the aqueous equilibrium C3H8NO2⁺ ⇌ C3H7NO2 + H⁺, ligand, in any protonation state: β-alaninate | DLPNO-CCSD(T)/CBS//B3LYP-D4 plus ωB97M-V/SMD solvation with no outer waters and a literature proton hydration energy (remark: the same calculation in ωB97M-V/SMD missed its lab check; the method's mean absolute error on like measurements is 3.2 log units) | pK_a at 25 °C 5.4
alpha-gallium(III) oxide, As in an interstitial position, μ_i = μ_i(pure element) for every species | hybrid DFT (HSE06) (remark: a lower state may be missing; the guest may have taken a host atom's site; an unsure finite-size correction; not checked against measurements) | formation energy E_f of the defect with charge +5 for a Fermi level at the top of the valence band -8.40 eV
non-crystalline InGaZnO4, O atom (bonded to 1 In, 1 Ga and 1 Zn; 2.58 Å from the defect) at an O vacancy (charge +2; the missing O was bonded to 1 Ga and 2 Zn; nearest metals Zn at 1.9 Å, Ga at 2.1 Å, Zn at 2.6 Å, Zn at 2.8 Å and Zn at 3.3 Å) | HSE06 on r²SCAN geometries (remark: such values missed their lab check; a learned potential made the glass) | nuclear quadrupole coupling constant C_Q of ¹⁷O 4.58 MHz
GaN(0001), with NH2 on three in four of the top Ga atoms and NH3 on the rest, after replacing 1.0 NH2 per nm² by F, 1.05 nm² cell | r²SCAN+rVV10 (remark: from a provisional projection; the polar slab has an unscreened field) | pre-modification mean ICOHP of the back bonds to N that survive, at surface Ga that becomes bonded to 1 added F -5.63 eV | mean ICOHP per intact Ga–N back bond in the modified surface, surface Ga carrying 1 added F -5.98 eV
amorphous InGaZnO_x (In/Ga/Zn molar ratio 1/2/1), In atom (bonded to 5 O; 3.50 Å from the defect) at an O vacancy holding two H (charge +2; as one H on metal and a hydroxyl; the missing O was bonded to 1 In, 2 Ga and 1 Zn; nearest metals Zn at 1.8 Å, In at 2.0 Å, Ga at 2.4 Å, Ga at 2.8 Å and Ga at 3.2 Å) | HSE06 on r²SCAN geometries (remark: such values missed their lab check, which had only other elements; a learned potential made the glass; includes a lasting rearrangement of the glass) | QCC C_Q for In-115 288 MHz
gas-phase ligand-exchange reaction TiF4 + Zn(C2H5)2 → Ti(C2H5)F3 + Zn(C2H5)F | r²SCAN-D4//ωB97X-D3(BJ) (remark: not checked against measurements) | enthalpy of reaction at 298 K 68.8 kJ mol⁻¹
CuAl (space group C2/m), Co at the Al position, crystallographic position 2d, occupied by Al in the ideal crystal, for the cell choice having β = 125° | RPBE (remark: it's magnetic in only some functionals) | local magnetic moment of the Co defect atom, positive when parallel to the cell's total moment 0.00 Bohr magnetons
gas-phase dissociative electron attachment e⁻ + SiCl2(NMe2)2 → SiCl2(NMe2)⁻ + NMe2 | B2GP-PLYP-D3(BJ)//ωB97X-D3(BJ) (remark: not checked against measurements) | 0 K thermochemical threshold energy 1.97 eV
a single Co adatom on one layer of pseudomorphic Nb on Ta(110) | RPBE (remark: not checked against measurements; functionals disagree on its spin; the added element's arrangement is assumed) | ΔE_hop, easy direction 0.421 eV
amorphous In-Ga-Zn oxide (In:Ga:Zn = 3:2:1), O atom (bonded to 4 In; 3.69 Å from the defect) at an O vacancy (charge 0; the missing O was bonded to 2 In and 2 Ga; nearest metals In at 2.1 Å, In at 2.1 Å, Ga at 2.1 Å, Ga at 2.4 Å and In at 3.5 Å) | DFT (r2SCAN) (remark: such values missed their lab check; a learned potential made the glass) | nuclear quadrupole coupling constant C_Q of ¹⁷O 2.68 MHz | asymmetry parameter η of the electric field gradient tensor 0.59
NCCN(ads) → 2 CN(ads) on Rh(111) | RPBE//rev-vdW-DF2 (remark: not checked against measurements) | ΔE_rxn (species adsorbed separately) -0.34 eV
tetragonal tin monoxide, Li at the Sn position | DD-RSH-CAM (remark: this method missed its lab check) | maximum stable charge state, q_max 0.00 e | q_min (lowest stable charge state) -1 e
amorphous HfO2 film surface with an areal OH density of 6.7/nm², reaction O-H* + Ru(dmbd)(CO)3 → O-Ru(CO)3(dmbd·H)* (Ru(dmbd)(CO)3 = tricarbonyl(2,3-dimethylbutadiene)ruthenium), 1.19 nm² surface unit cell, gas-phase pressure of 10 Pa | transition-state theory on ωB97M-V//r²SCAN+rVV10 (remark: r2SCAN+rVV10 missed its lab check on sticking probabilities; a lower path may exist; one patch of a glass that a learned potential made; with estimated vibrations) | log10 of the rate constant from the adsorbed state in s⁻¹ at 250 °C -5.1
the gas-phase dissociative electron attachment e⁻ + AsHEt → AsEt⁻ + H | r²SCAN-D4//ωB97X-D3(BJ) (remark: not checked against measurements) | 0 K thermochemical threshold energy 2.11 eV
gas-phase dissociative ionization e⁻ + AlMeCl → AlCl + CH3⁺ + 2 e⁻ | CCSD(T)//ωB97X-D3(BJ) (remark: not checked against measurements) | 0 K thermochemical threshold energy 11.22 eV
pristine copper (111) substrate, surface Cu atom (bonded to 9 Cu, and to Cl of the adsorbate; level with the adsorbate-free surface's top heavy atom; one of 6 alike) beside reacted GeCl2 (split into Ge (on Cu) and 2 × Cl (on Cu)), adsorbed at a surface density of 1.14 × 10¹⁴ per cm² | RPBE ΔSCF on r²SCAN+rVV10 geometries (remark: its lab check passed, but had no case like this; other products may be lower) | Cu 2p3/2 BE (vs. E_F, one-point calibration to experiment) 932.61 eV | Cu 2p3/2 CLS relative to the substrate component -0.20 eV
gaseous GeClBr, name: bromochlorogermylene | B2GP-PLYP-D3(BJ)//ωB97X-D3(BJ) | vertical ionisation energy (VIE) 10.10 eV
gaseous SnMe3(OCH2CF3), name: trimethyl(2,2,2-trifluoroethoxo)tin | ωB97M-V//ωB97X-D3(BJ) | E(cation, optimized) − E(cation, neutral geometry) -0.72 eV
amorphous InGaZnO_x (In/Ga/Zn molar ratio 3/1/2), pristine structure from quench run 6 | r²SCAN ΔSCF (remark: such values missed their lab check; a learned potential made the glass) | change in the average core-level separation E_b(O 1s) − E_b(In 3d) compared with the In2O3 crystal -0.05 eV | avg. O 1s − Ga 2p BE separation shift (sample minus β-Ga2O3 crystal) -0.36 eV | change in the average core-level separation E_b(O 1s) − E_b(Zn 2p) compared with the ZnO crystal -0.39 eV
aqueous cleavage of the Hf-O bond of Hf(OH)3-OTi(OH)3 (a cluster model of doped or mixed HfO2) by HCl, microsolvated by 3 additional H2O, c(preassociated etchant) = 1 mol/L, entering ligand first adds to the metal center | r²SCAN-D4/SMD//B3LYP-D4 (remark: this method missed its lab check; includes the metal's uptake of water; the metal may hold too few waters; forms with a further bridge, which can be much lower, were left out) | ΔG of the product complex vs. separated reactants (25 °C) -31.4 kJ mol⁻¹
wurtzite AlN:C,O (4.17% C and 4.17% O on an anion-site basis), fully relaxed Al48C2N44O2 supercell | DFT-PBEsol (remark: the same calculation in r2SCAN+rVV10 missed its lab check) | ε_∞,⊥ 4.61 | ε_∞,∥ 4.85
Ru→Al substitution (Ru in place of Al) at the Σ3 (111)[1-10] symmetric tilt GB in CsCl-structure RhAl, most open Al substitutional site, solute coverage 1/0.61 nm⁻² | DFT (r2SCAN) (remark: not checked against measurements) | E_seg vs. substitutional solute in bulk RhAl (E_seg < 0: segregation favored) -0.61 eV
argutite (germania), Si at the Ge position, global-minimum configuration found for each charge state | DD-r²SCAN (remark: not checked against measurements) | P_min (q = 0), lowest principal value of the elastic dipole tensor P_ij (P > 0 for expansion) -10.6 eV | median of the three elastic dipole tensor eigenvalues for the defect with charge 0 (positive when the crystal tends to expand) -7.6 eV | P_1 in the 0 charge state (elastic dipole principal values ordered P_1 ≥ P_2 ≥ P_3, positive for dilatation of the crystal) -6.2 eV
amorphous indium zinc oxide with an atomic In:Zn ratio of 1:2, Zn atom (bonded to 4 O; 2.77 Å from the defect) at interstitial H (charge +1; as a hydroxyl; nearest metals Zn at 2.4 Å, Zn at 2.6 Å, Zn at 2.6 Å, In at 2.7 Å and Zn at 2.8 Å) | DFT (r2SCAN) (remark: such values missed their lab check; a learned potential made the glass) | zinc-67 quadrupolar coupling C_Q 29.1 MHz | asymmetry parameter η of the electric field gradient tensor 0.29